When a surface Hf atom (bonded to 5 O, and to F of the adsorbate; 0.9 Å below the adsorbate-free surface's top heavy atom; one of 2 alike) beside reacted F2 (split into 2 × F (on Hf)) on clean m-HfO2(001) (0.95 nm⁻² coverage) is calculated with r2SCAN+rVV10 (remark: the surface is metastable, as it has a lower form; other products may be lower), the shortest bond length Hf-O is 1.96 Å, the longest bond length Hf-O is 2.26 Å and the bond length Hf-F (to the adsorbate) is 2.17 Å.